{"compound": "rhombohedral RbBe2ScAl6V2O18", "space_group": "No. 166", "system": "compare: mixture", "method": "LDA against the same mixture relaxed again", "LDA decomposition energy (compound minus competing-phase mixture) [meV per atom]": 51}
{"compound": "normal spinel Mg2TiO4", "method": "DFT-PBEsol", "mean atomic volume [Å³ per atom]": 11}